InGaSbAs (space group P4/nmm, #129) by r2SCAN+SOC → formation energy 0.00 eV per atom
intermetallic Co5NiAl2 (space group I4/mmm, #139) by PET-OMat-S (machine-learned potential) → formation energy -0.22 eV per atom
intermetallic TaNbRu (space group Fmmm, #69) by LDA (remark: doubtful: it includes the strain energy of another functional's geometry) → formation energy -0.05 eV per atom
Ba3O2Te (space group P-3m1, #164) by MACE-MPA-0 (machine-learned potential) → formation energy -2.18 eV per atom
yttrium zinc telluride (Y2Zn2Te) (space group P-6m2, #187) by LDA → formation energy -0.82 eV per atom
scandium lithium telluride (ScLiTe2) (space group R3m, #160) by PET-OMAD-S+D3(BJ) (machine-learned potential) → formation energy -1.13 eV per atom
RuPt3Ni2 (space group P3m1) by rMS-RPBEl → formation energy 0.04 eV per atom
MoGeSi (space group F222, #22) by r²SCAN → formation energy -0.15 eV per atom
Cd2Pb2SSe3 (space group P3m1) by LDA → formation energy -0.41 eV per atom
BeHg2Zn2Te5 (space group R3m) by GGA-PBEsol → formation energy -0.23 eV per atom
intermetallic Cu3ZnAl2 (space group P4/mmm, #123) by GGA-PBEsol → formation energy -0.17 eV per atom
CsTlTeSe4 (space group Cm, #8) by LDA → formation energy -0.39 eV per atom
intermetallic BaZnAg3 (space group I4mm, #107) by r²SCAN → formation energy -0.19 eV per atom
In5Ga2P3As4 (space group R3m, #160) by GGA-PBEsol → formation energy -0.20 eV per atom
intermetallic CaLaPt (space group Cmcm, #63) by SevenNet-l3i5 (machine-learned potential) → formation energy -0.80 eV per atom
MgBi2F12 (space group P-1) by LDA (remark: doubtful: it includes the strain energy of another functional's geometry) → formation energy -2.37 eV per atom